Computed values

We ran r2SCAN on cubic intermetallic MnCu3 (space group No. 221) (remark: not the ground state) and found that its Θ_D (elastic) is 341.3 K. We ran HSE06 on orthorhombic GeSiO4 (space group No. 65) (fixed SnSiO4 cell) and found that its Θ_D (elastic) is 758.9 K.